crystal  space group  theory  result
Cr₂NiBe₂  I4/mmm  r²SCAN  calculated band gap 0.00 eV
AlSiSe3  R-3  a fit to the RPA's screening (on r²SCAN's bands)  inverse range of the screening 1.23 Å⁻¹